Calculated properties

Task: estimate the r2SCAN on r2SCAN+rVV10 geometries result for a surface Ge atom (bonded to H and 3 Ge; 1.6 Å below the surface's top heavy atom; one of 4 alike) of OH/H-terminated Ge(100)-(2×1) (one of each per dimer, all OH on the same side of the dimer row).
Answer: ground-state Bader charge of Ge 0.29 e and Ge Bader charge (core-hole state, incl. hole charge) -0.01 e